{"formula": "LaIn₂BiTe₄", "sg": "P2/m", "case": "+2.4% (001) biaxial strain", "xc": "SevenNet-l3i5 (machine-learned potential)", "mean atomic volume [Å3/atom]": 37.3}
{"formula": "CsCdHgGaSe₄", "sg": "C2", "xc": "r²SCAN+D4", "remark": "doubtful: it includes the strain energy of another functional's geometry", "formation enthalpy [eV per atom]": -0.74}